Computed values

compound, system, functional, remark, "log10(k_forward [s⁻¹]), ZPE included, at 125 °C", "log10(k_forward [s⁻¹]), ZPE included, at 400 °C"
"near-interface Si dangling bond backed by three O, SiO2 on Si(110)", "4.3 Å into the amorphous SiO2 from interface 2, total charge 0, reaction: Si-H + HF → Si-F + H2", r2SCAN+rVV10 + transition-state theory with a kT/h prefactor, one path at one site in one model; the reactants have a lower arrangement; not checked against measurements, -1.2, 4.8